Computed values

Q: What does rev-vdW-DF2 give for Pt(CH3)(cod) adsorbed on Si-terminated PtSi(011) (axes b < a < c) (cod: 1,5-cyclooctadiene)?
A: The shortest Pt–Si bond length between adsorbate and surface is 2.33 Å, the nearest-neighbor distance from adsorbate Pt to surface Pt is 2.88 Å, the shortest C–Si bond length between adsorbate and surface is 1.93 Å, the longest platinum-carbon bond length in the adsorbate is 2.31 Å and the maximum C-C bond length within the adsorbate is 1.55 Å.